Simulation summary

compound & space group & case & functional & remark & result \\
\hline
an isolated pair of neutral H and Ta atoms & - & lowest electronic state found, the interaction energy over the bare nuclei's repulsion & scalar-relativistic r²SCAN & not checked against measurements; lacks spin-orbit coupling, which matters here & screening function χ at an internuclear separation of 0.45 Å 0.0743; screening function χ at an internuclear separation of 0.5 Å 0.0609; screening function χ at an internuclear separation of 0.6 Å 0.0412; screening function χ at an internuclear separation of 0.7 Å 0.0280; screening function χ at an internuclear separation of 0.8 Å 0.0190; screening function χ at an internuclear separation of 0.9 Å 0.0126 \\
bare CoSi2(111), ending in a Si-Co-Si trilayer & - & Ti atom (bonded to 4 Cl, and to Co and 2 Si of the surface) of intact adsorbed TiCl4, coverage 0.91 per nm² & r²SCAN on r²SCAN+rVV10 geometries & at best metastable, as a reacted form is lower & ground-state partial charge on Ti from Bader analysis 1.78 e; net Bader charge of the core-ionized titanium atom, core-hole charge included 1.40 e; core-hole-induced increase in the adsorbate's Bader electron count (overestimates CT) 1.22 \\
Co$_{3}$B & Pnma & - & RPBE//rev-vdW-DF2 & not checked against measurements & temperature-dependent free energy of formation evaluated at 200 °C in the harmonic approximation -0.179 eV atom⁻¹; temperature-dependent free energy of formation evaluated at 300 °C in the harmonic approximation -0.181 eV atom⁻¹; temperature-dependent free energy of formation evaluated at 400 °C in the harmonic approximation -0.182 eV atom⁻¹ \\
diamond-cubic Ge & Fd-3m & B on Ge's site, charge -1, no free-carrier scattering, 1e20 defects/cm³ & HSE06 (partly with r²SCAN force constants) + T-matrix and Boltzmann transport & the same calculation in r2SCAN missed its lab check on dopants that give free carriers; from a small supercell, whose images affect the defect strongly & suppression of the phonon thermal conductivity at 300 K 21 %; excess thermal resistivity at 300 K 4.1 m K/kW \\
clean Mo(110) single-crystal surface & - & ordered monolayer of the alkyne C20H38 (R-C≡CH → RCC* + ½ H2, R = octadecyl) & optB88-vdW on rev-vdW-DF2 geometries & not checked against measurements; a small difference, which magnifies errors & ΔE$_{rxn}$ per additional molecule for a coverage change from 3.58 to 4.09 nm⁻² (exothermic if negative) -4.7 eV; ΔE$_{rxn}$ per additional molecule for a coverage change from 4.09 to 4.77 nm⁻² (exothermic if negative) -5.5 eV \\
gas-phase dissociative ionization e⁻ + SbH(NHMe)2 → SbH(NHMe) + NHMe⁺ (rearranged) + 2 e⁻ & - & - & B2GP-PLYP-D3(BJ)//ωB97X-D3(BJ) & not checked against measurements & reaction threshold energy from thermochemistry at 0 K 8.39 eV \\
palladium adatom on a free-standing trigonal-prismatic (2H) MoS$_{2}$ monolayer & - & - & rev-vdW-DF2 & not checked against measurements & binding energy of the free neutral atom to the sheet (positive if bound) 2.34 eV \\
a-Si$_{3}$N$_{4}$ surface bearing 4.3 NH$_{2}$ groups and 4.3 NH groups per nm² & - & reaction N-H* + BuCCH → N-(BuCCH·H)* (BuCCH = 1-hexyne), 1.16 nm² cell & r²SCAN+rVV10 & not checked against measurements; its edge-sharing tetrahedra may be unusually reactive; one patch of a glass that a learned potential made; the slab has a lower form & ΔE, separated reactants → adsorbed products -1.89 eV \\
(010)-oriented 180° domain boundary in polar orthorhombic Hf$_{0.982}$Si$_{0.018}$O$_{2}$, space group Pca2_1 & - & with the tetragonal pattern reversed and the polar layers in register, which is locally Pbca, one random arrangement of 168 sites & HSE06 on r²SCAN+rVV10 geometries & not checked against measurements & domain wall energy per unit area -8 mJ/m² \\
CH$_{2}$C(ads) → CHC(ads) + H(ads) on Al-terminated Al$_{3}$Ti(110) & - & - & r²SCAN+rVV10//rev-vdW-DF2 & the same calculation in rev-vdW-DF2 missed its lab check & energy barrier for the surface reaction from the adsorbed initial state 1.26 eV \\
OH-terminated amorphous Al$_{2}$O$_{3}$ (7.2 OH nm⁻²) & - & reaction C6H6N* + H* → aniline at a full inhibitor layer of aniline (bound by aniline + OH* → C6H6N* + H2O; 4.5 per nm²), 1.11 nm² cell & HSE06-D3(BJ)//r²SCAN+rVV10 & r2SCAN+rVV10 missed its lab check on layers' densities and losses; one patch of a glass that a learned potential made; the slab has a lower form & energy barrier 0.21 eV; energy change of reaction, with the products still adsorbed -0.57 eV; reaction energy with products at infinite separation 1.11 eV; by-product desorption energy 1.68 eV \\
aqueous conversion of [Ta(C3H2O4)(OH)3(H2O)] (octahedral, singlet, ligand bound by 2 carboxyl O) to [Ta(C3H3O4)(OH)4(H2O)] (octahedral, singlet, ligand bound by 1 carboxyl O, protonated at carboxyl O) & - & balanced by liquid water; ligand, in any protonation state: malonate & ωB97M-V/SMD//B3LYP-D4 with 12 explicit outer waters and a learned potential's vibrations & not checked against measurements; unsure by about 10 kJ/mol & standard Gibbs free energy change at 25 °C 18.0 kJ/mol \\
CH$_{3}$NC adsorbed on the Mo/N-terminated (001) surface of β-Mo$_{2}$N & - & - & rev-vdW-DF2 & this method missed its lab check & E$_{form}$ (ref. CH$_{4}$(g), NH$_{3}$(g), H$_{2}$(g)) 1.49 eV \\
solid Ir(C8H8)(C5H5) (C8H8 has SMILES C1=CC=CC=CC=C1) & - & molecular crystal, space group P21/c, 4 formula units per primitive cell, hypothetical packing copied from the Co analogue & rev-vdW-DF2 & - & volumetric mass density 2.393 g/cm³; length of the unique-axis lattice vector 7.647 Å \\
m-HfO$_{2}$ & - & Sc-H pair (Sc$_{\mathrm{Hf}}$–H$_{\mathrm{i}}$), net spin 1 μB at charge +1 and 0 μB at charge 0 & hybrid DFT (HSE06) & - & mass-weighted structural difference ΔQ = (Σ m$_{i}$ ΔR_i²)^½ between charge states +1 and 0 3.28 amu^½ Å; largest atomic displacement between the +1 and 0 charge states 0.16 Å \\
otherwise H-covered Si(001)-2×1 with unrebonded SB steps & - & reaction GeH3* + H* → GeH2* + H2(g) (elimination from an adsorbed fragment; the group's H leaves with the other site's H) at two neighbouring atoms of a step's edge (Si-GeH3 and Si-H), 4.73 nm² cell & RPBE//r²SCAN+rVV10 & not checked against measurements & energy barrier 2.20 eV; backward barrier from an intermediate 0.25 eV \\